Computed values

Sb, (0001) film, about 7 Å thick, with As for the outermost Sb; DFT-PBEsol (remark: doubtful); density of states N(E) averaged over approximately E_F ± 0.2 eV 0.192 states/eV per atom